Relaxed structures from a DFT study of RuOF4 adsorbed on Ru(0001) precovered with 15.7 Zn per nm²

They can include metastable forms and reference structures, such as a clean host or a free molecule. Learned potentials proposed many of the starting structures, and made any amorphous part.

A slab (F4ORu65Zn16), relaxed in rev-vdW-DF2 with the first 32 atoms held:
86
Lattice="10.8425 0 0 -5.4212 9.3898 0 0 0 25" pbc="T T F"
Ru 0 1.565 6
Ru 2.711 1.565 6
Ru 5.421 1.565 6
Ru 8.132 1.565 6
Ru -1.355 3.912 6
Ru 1.355 3.912 6
Ru 4.066 3.912 6
Ru 6.777 3.912 6
Ru -2.711 6.26 6
Ru 0 6.26 6
Ru 2.711 6.26 6
Ru 5.421 6.26 6
Ru -4.066 8.607 6
Ru -1.355 8.607 6
Ru 1.355 8.607 6
Ru 4.066 8.607 6
Ru 1.355 0.783 8.138
Ru 4.066 0.783 8.138
Ru 6.777 0.783 8.138
Ru 9.487 0.783 8.138
Ru 0 3.13 8.138
Ru 2.711 3.13 8.138
Ru 5.421 3.13 8.138
Ru 8.132 3.13 8.138
Ru -1.355 5.477 8.138
Ru 1.355 5.477 8.138
Ru 4.066 5.477 8.138
Ru 6.777 5.477 8.138
Ru -2.711 7.825 8.138
Ru 0 7.825 8.138
Ru 2.711 7.825 8.138
Ru 5.421 7.825 8.138
Ru -0.003 1.569 10.252
Ru 2.723 1.565 10.265
Ru 5.438 1.567 10.254
Ru 8.137 1.556 10.264
Ru -1.351 3.908 10.265
Ru 1.353 3.913 10.252
Ru 4.081 3.913 10.253
Ru 6.786 3.91 10.261
Ru -2.705 6.252 10.266
Ru 0.01 6.258 10.271
Ru 2.716 6.255 10.26
Ru 5.423 6.257 10.262
Ru -4.057 8.593 10.252
Ru -1.35 8.594 10.251
Ru 1.358 8.604 10.258
Ru 4.071 8.604 10.26
Ru 4.106 0.746 12.332
Ru 1.327 0.761 12.295
Ru 8.137 3.124 12.339
Ru 2.704 3.173 12.331
Ru -1.351 5.474 12.347
Ru 6.779 5.475 12.339
Ru 2.713 7.821 12.326
Ru 6.779 0.776 12.368
Ru 9.508 0.777 12.364
Ru 0.011 3.117 12.388
Ru 5.415 3.122 12.385
Ru 1.359 5.468 12.365
Ru 4.067 5.476 12.366
Ru -2.711 7.831 12.387
Ru -0.002 7.824 12.365
Ru 5.431 7.837 12.362
Zn 2.737 1.574 14.229
Zn 8.145 1.557 14.539
Zn -1.392 3.934 14.539
Zn 6.821 3.935 14.516
Zn -2.708 6.214 14.54
Zn 2.697 6.297 14.534
Zn 5.425 6.272 14.536
Zn 1.381 8.573 14.537
Zn 4.021 8.579 14.529
Zn -0.099 1.606 14.629
Zn 5.494 1.564 14.58
Zn 1.304 3.951 14.63
Zn 4.105 3.974 14.578
Zn -0.002 6.258 14.556
Zn -4.077 8.497 14.627
Zn -1.344 8.538 14.632
O 1.392 0.8 15.668
Ru 3.048 1.757 16.54
F 5.062 1.497 16.578
F 1.494 3.063 16.593
F 3.829 3.631 16.577
F -2.019 9.149 16.594

A slab (F4ORu65Zn16, net moment 1.7 μB), relaxed in rev-vdW-DF2 with the first 32 atoms held:
86
Lattice="10.8425 0 0 -5.4212 9.3898 0 0 0 25" pbc="T T F"
Ru 0 1.565 6
Ru 2.711 1.565 6
Ru 5.421 1.565 6
Ru 8.132 1.565 6
Ru -1.355 3.912 6
Ru 1.355 3.912 6
Ru 4.066 3.912 6
Ru 6.777 3.912 6
Ru -2.711 6.26 6
Ru 0 6.26 6
Ru 2.711 6.26 6
Ru 5.421 6.26 6
Ru -4.066 8.607 6
Ru -1.355 8.607 6
Ru 1.355 8.607 6
Ru 4.066 8.607 6
Ru 1.355 0.783 8.138
Ru 4.066 0.783 8.138
Ru 6.777 0.783 8.138
Ru 9.487 0.783 8.138
Ru 0 3.13 8.138
Ru 2.711 3.13 8.138
Ru 5.421 3.13 8.138
Ru 8.132 3.13 8.138
Ru -1.355 5.477 8.138
Ru 1.355 5.477 8.138
Ru 4.066 5.477 8.138
Ru 6.777 5.477 8.138
Ru -2.711 7.825 8.138
Ru 0 7.825 8.138
Ru 2.711 7.825 8.138
Ru 5.421 7.825 8.138
Ru 0.007 1.561 10.241
Ru 2.716 1.561 10.254
Ru 5.429 1.56 10.256
Ru 8.136 1.565 10.253
Ru -1.352 3.909 10.256
Ru 1.36 3.91 10.263
Ru 4.075 3.905 10.267
Ru 6.781 3.91 10.268
Ru -2.7 6.257 10.254
Ru 0.008 6.254 10.266
Ru 2.719 6.255 10.259
Ru 5.431 6.254 10.262
Ru -4.058 8.604 10.251
Ru -1.347 8.603 10.269
Ru 1.365 8.604 10.264
Ru 4.069 8.604 10.261
Ru 1.346 0.775 12.333
Ru 6.793 0.772 12.338
Ru 9.496 0.794 12.334
Ru -0.007 3.116 12.331
Ru -1.344 5.472 12.346
Ru 4.07 5.477 12.344
Ru -2.702 7.834 12.341
Ru 4.067 0.774 12.351
Ru 2.71 3.129 12.368
Ru 5.428 3.134 12.395
Ru 8.138 3.127 12.365
Ru 1.371 5.479 12.366
Ru 6.782 5.473 12.378
Ru 0.009 7.822 12.355
Ru 2.72 7.813 12.371
Ru 5.423 7.831 12.35
Zn 2.652 1.49 14.52
Zn 5.457 1.48 14.51
Zn -0.012 1.57 14.549
Zn 8.149 1.553 14.544
Zn 4.003 3.758 14.539
Zn -1.338 3.906 14.54
Zn 1.28 3.892 14.512
Zn -2.644 6.294 14.521
Zn 5.546 6.39 14.511
Zn 4.062 8.676 14.521
Zn 6.817 3.896 14.572
Zn -0.023 6.256 14.562
Zn 2.598 6.316 14.604
Zn -4.05 8.646 14.552
Zn -1.347 8.603 14.556
Zn 1.357 8.624 14.563
O 4.18 5.503 15.652
F 6.436 4.33 16.54
F 4.025 3.107 16.611
Ru 4.663 4.844 17.389
F 5.455 6.411 18.063
F 3.006 5.133 18.215

A slab (F4ORu65Zn16, net moment 2 μB), relaxed in rev-vdW-DF2 with the first 32 atoms held:
86
Lattice="10.8425 0 0 -5.4212 9.3898 0 0 0 25" pbc="T T F"
Ru 0 1.565 6
Ru 2.711 1.565 6
Ru 5.421 1.565 6
Ru 8.132 1.565 6
Ru -1.355 3.912 6
Ru 1.355 3.912 6
Ru 4.066 3.912 6
Ru 6.777 3.912 6
Ru -2.711 6.26 6
Ru 0 6.26 6
Ru 2.711 6.26 6
Ru 5.421 6.26 6
Ru -4.066 8.607 6
Ru -1.355 8.607 6
Ru 1.355 8.607 6
Ru 4.066 8.607 6
Ru 1.355 0.783 8.138
Ru 4.066 0.783 8.138
Ru 6.777 0.783 8.138
Ru 9.487 0.783 8.138
Ru 0 3.13 8.138
Ru 2.711 3.13 8.138
Ru 5.421 3.13 8.138
Ru 8.132 3.13 8.138
Ru -1.355 5.477 8.138
Ru 1.355 5.477 8.138
Ru 4.066 5.477 8.138
Ru 6.777 5.477 8.138
Ru -2.711 7.825 8.138
Ru 0 7.825 8.138
Ru 2.711 7.825 8.138
Ru 5.421 7.825 8.138
Ru 5.429 1.549 10.248
Ru 2.714 1.558 10.241
Ru 0.002 1.56 10.259
Ru 8.139 1.56 10.255
Ru -1.349 3.912 10.253
Ru 1.362 3.909 10.268
Ru 4.058 3.918 10.256
Ru 6.785 3.91 10.263
Ru -2.701 6.252 10.255
Ru 0.011 6.26 10.251
Ru 2.723 6.253 10.277
Ru 5.428 6.257 10.254
Ru -4.064 8.604 10.264
Ru -1.351 8.604 10.26
Ru 1.368 8.607 10.27
Ru 4.078 8.608 10.277
Ru 1.363 0.78 12.325
Ru 4.061 0.77 12.323
Ru 5.4 3.104 12.31
Ru -1.351 5.476 12.347
Ru 0.01 7.845 12.325
Ru 2.713 7.83 12.349
Ru 6.791 0.786 12.37
Ru 9.488 0.791 12.373
Ru -0.009 3.126 12.364
Ru 2.708 3.118 12.359
Ru 8.158 3.126 12.364
Ru 1.375 5.472 12.367
Ru 4.083 5.474 12.399
Ru 6.794 5.486 12.359
Ru -2.704 7.817 12.365
Ru 5.435 7.817 12.365
Zn 6.644 3.803 14.343
Zn 0.048 1.528 14.542
Zn 2.704 1.5 14.514
Zn 5.37 1.485 14.53
Zn 4.058 3.824 14.524
Zn 1.33 3.869 14.533
Zn 0.084 6.358 14.456
Zn -1.33 8.627 14.544
Zn -4.055 8.653 14.537
Zn 8.146 1.536 14.633
Zn -1.287 3.928 14.559
Zn -2.653 6.335 14.552
Zn 5.457 6.297 14.588
Zn 2.74 6.353 14.555
Zn 1.367 8.633 14.569
Zn 4.094 8.634 14.551
F 2.744 4.713 15.913
O -2.138 5.046 16.003
F 6.098 5.871 16.526
F 8.226 2.38 16.559
Ru 7.173 4.13 16.651
F 5.671 3.216 17.366

A slab (F4ORu65Zn16, net moment 1.7 μB), relaxed in rev-vdW-DF2 with the first 32 atoms held:
86
Lattice="10.8425 0 0 -5.4212 9.3898 0 0 0 25" pbc="T T F"
Ru 0 1.565 6
Ru 2.711 1.565 6
Ru 5.421 1.565 6
Ru 8.132 1.565 6
Ru -1.355 3.912 6
Ru 1.355 3.912 6
Ru 4.066 3.912 6
Ru 6.777 3.912 6
Ru -2.711 6.26 6
Ru 0 6.26 6
Ru 2.711 6.26 6
Ru 5.421 6.26 6
Ru -4.066 8.607 6
Ru -1.355 8.607 6
Ru 1.355 8.607 6
Ru 4.066 8.607 6
Ru 1.355 0.783 8.138
Ru 4.066 0.783 8.138
Ru 6.777 0.783 8.138
Ru 9.487 0.783 8.138
Ru 0 3.13 8.138
Ru 2.711 3.13 8.138
Ru 5.421 3.13 8.138
Ru 8.132 3.13 8.138
Ru -1.355 5.477 8.138
Ru 1.355 5.477 8.138
Ru 4.066 5.477 8.138
Ru 6.777 5.477 8.138
Ru -2.711 7.825 8.138
Ru 0 7.825 8.138
Ru 2.711 7.825 8.138
Ru 5.421 7.825 8.138
Ru 0.007 6.257 10.241
Ru 0.005 1.56 10.268
Ru 2.72 1.563 10.253
Ru 5.43 1.561 10.269
Ru 8.14 1.561 10.257
Ru -1.347 3.906 10.253
Ru 1.361 3.906 10.256
Ru 4.072 3.908 10.264
Ru 6.786 3.908 10.264
Ru -2.706 6.254 10.259
Ru 2.717 6.255 10.263
Ru 5.429 6.258 10.258
Ru -4.06 8.607 10.262
Ru -1.345 8.604 10.252
Ru 1.362 8.602 10.256
Ru 4.07 8.607 10.267
Ru 4.082 0.776 12.341
Ru 2.72 3.133 12.345
Ru 8.138 3.141 12.338
Ru -1.339 5.472 12.335
Ru 1.345 5.469 12.331
Ru -0.005 7.811 12.335
Ru 5.429 7.817 12.343
Ru 1.359 0.78 12.376
Ru 6.777 0.777 12.352
Ru 9.5 0.776 12.396
Ru 0.005 3.129 12.363
Ru 5.428 3.128 12.355
Ru 4.081 5.481 12.364
Ru 6.776 5.482 12.37
Ru -2.699 7.815 12.352
Ru 2.713 7.815 12.37
Zn 2.777 1.603 14.52
Zn 8.078 1.635 14.509
Zn -1.355 3.932 14.544
Zn 1.362 3.926 14.536
Zn -2.652 6.22 14.523
Zn 2.658 6.2 14.511
Zn -3.889 8.648 14.513
Zn 1.263 8.591 14.522
Zn 3.905 8.624 14.537
Zn 0.009 1.605 14.57
Zn 5.424 1.57 14.557
Zn 4.054 3.89 14.561
Zn 6.794 3.903 14.563
Zn 5.417 6.13 14.605
Zn 0 6.241 14.55
Zn -1.314 8.599 14.555
O 5.503 7.907 15.654
F 0.191 1.058 16.538
F 3.347 8.974 16.606
Ru 5.169 8.655 17.389
F -3.925 8.558 18.072
F 4.588 7.075 18.213

A slab (F4ORu65Zn16, net moment 1.9 μB), relaxed in rev-vdW-DF2 with the first 32 atoms held:
86
Lattice="10.8425 0 0 -5.4212 9.3898 0 0 0 25" pbc="T T F"
Ru 0 1.565 6
Ru 2.711 1.565 6
Ru 5.421 1.565 6
Ru 8.132 1.565 6
Ru -1.355 3.912 6
Ru 1.355 3.912 6
Ru 4.066 3.912 6
Ru 6.777 3.912 6
Ru -2.711 6.26 6
Ru 0 6.26 6
Ru 2.711 6.26 6
Ru 5.421 6.26 6
Ru -4.066 8.607 6
Ru -1.355 8.607 6
Ru 1.355 8.607 6
Ru 4.066 8.607 6
Ru 1.355 0.783 8.138
Ru 4.066 0.783 8.138
Ru 6.777 0.783 8.138
Ru 9.487 0.783 8.138
Ru 0 3.13 8.138
Ru 2.711 3.13 8.138
Ru 5.421 3.13 8.138
Ru 8.132 3.13 8.138
Ru -1.355 5.477 8.138
Ru 1.355 5.477 8.138
Ru 4.066 5.477 8.138
Ru 6.777 5.477 8.138
Ru -2.711 7.825 8.138
Ru 0 7.825 8.138
Ru 2.711 7.825 8.138
Ru 5.421 7.825 8.138
Ru -1.352 3.908 10.245
Ru 4.072 8.6 10.249
Ru 0.003 1.562 10.262
Ru 2.719 1.566 10.272
Ru 5.435 1.563 10.279
Ru 8.133 1.562 10.256
Ru 1.365 3.898 10.253
Ru 4.071 3.906 10.255
Ru 6.781 3.907 10.266
Ru -2.704 6.254 10.261
Ru -0.003 6.263 10.253
Ru 2.72 6.259 10.267
Ru 5.427 6.259 10.255
Ru -4.055 8.605 10.252
Ru -1.343 8.6 10.274
Ru 1.362 8.604 10.251
Ru 9.48 0.773 12.348
Ru -0.002 3.131 12.343
Ru 8.148 3.129 12.329
Ru -1.356 5.464 12.332
Ru 1.339 5.457 12.328
Ru -2.698 7.818 12.339
Ru 5.429 7.825 12.343
Ru 1.365 0.79 12.355
Ru 4.07 0.779 12.36
Ru 6.795 0.765 12.364
Ru 2.724 3.133 12.364
Ru 5.413 3.139 12.384
Ru 4.084 5.468 12.371
Ru 6.776 5.479 12.372
Ru 0.017 7.826 12.368
Ru 2.721 7.837 12.362
Zn 2.58 6.19 14.382
Zn 2.754 1.451 14.546
Zn -0.032 1.589 14.498
Zn 5.476 1.551 14.529
Zn 8.137 1.62 14.536
Zn 1.218 3.941 14.54
Zn 6.861 3.89 14.536
Zn -2.657 6.258 14.544
Zn -0.07 6.258 14.531
Zn 5.543 6.296 14.55
Zn -3.96 8.641 14.507
Zn 4.091 8.709 14.514
Zn -1.382 3.912 14.557
Zn -1.312 8.586 14.571
Zn 1.348 8.618 14.633
Zn 4.184 3.954 14.66
F 2.58 3.043 15.824
O 4.824 7.557 15.961
F 4.479 4.935 16.532
F 2.2 8.327 16.543
Ru 3.315 6.612 16.645
F 1.904 5.716 17.517
